Simulation summary

| Crystal | Symmetry | System | Method | Remark | Result |
|---|---|---|---|---|---|
| marcasite-type osmium diantimonide | - | uniaxial strain ∥ [100]: +1% | DFT (PBEsol) | doubtful: the gap is so narrow that the bands may be inverted | hole mass (harmonic mean over directions) 0.412 m_e |
| SbFeO3 | #160 | uniaxial strain ∥ [0001]: -1.5% | r2SCAN meta-GGA | - | volume 13 Å³/atom |